Crystal, Functional, VGS(th) [V], Base-10 logarithm of the gate leakage current density [A/cm²], Channel sheet charge density [10¹²/cm²], Effective work function φ_eff [eV], Work of separation W_sep [J m⁻²]
"TiN gate on 2.1-nm-thick HfO₂ and 0.5-nm-thick SiO₂ with 3 oxygen-plane and 4 contact-plane vacancies, a capping plane containing 1 Al and 2 Zr, and a second plane containing 1 C", PBE, 0.465, -4.92, 3.86, 4.66, 8.88